DFT results

Task: estimate the HSE06, on the structure from r2SCAN+U result for MnZr(BO3)2 (space group R-3).
Answer: electronic contribution to the dielectric constant 3.48